According to r²SCAN+rVV10, BiBa$_{7}$Se$_{5}$ in Cmcm has an electrons outside the atoms per formula unit of 0.18.